crystal  symmetry  case  theory  remark  result
TaPd2Ni  I4/mmm, tetragonal  -  PET-OMat-S (machine-learned potential)  -  c44 103.7 GPa; ν_VRH 0.329; longitudinal acoustic velocity (polycrystalline average) 5.043 km/s; transverse acoustic velocity vT in polycrystalline form 2.547 km/s; ΘD (elastic) 348.5 K
Ca2VO4  I-42d, tetragonal  FM state  r²SCAN  -  formation energy per atom -3.05 eV per atom
RbBrCl2  R-3m, rhombohedral  -  PET-OMAD-S (machine-learned potential)  -  bulk modulus 12 GPa
Ba2TlSbO6  Fm-3m, cubic  -4.5% biaxial (001) strain at constant perpendicular cell length  GGA-PBEsol  -  total energy per atom referenced to zero strain 69.97 meV atom⁻¹; average of the two in-plane principal stresses (tension taken as positive) -18.77 GPa
PbHg4S2Se3  Imm2, orthorhombic  -  r²SCAN  -  volume 30.0 Å³ per atom
CsSrBi  P4/nmm, tetragonal  under an applied pressure of 3 GPa  HSE  -  lattice parameter along the a axis 5.498 Å; length of lattice vector c 8.655 Å; crystallographic density Dx 5.452 g/cm^3; mean distance to the closest neighbouring atom 3.420 Å; shortest Bi nearest-neighbour distance 3.300 Å; first-shell Bi bond distance (max.) 3.300 Å
TeO3  R-3c  -1.6% uniaxial strain along [0001]  HSE  -  mean ε_trans 0.727 %
dolomite-type MgCdC2O6  R-3  -  r²SCAN  doubtful  directional harmonic mean hole mass ⟨1/mh*⟩⁻¹ 2.738 m_e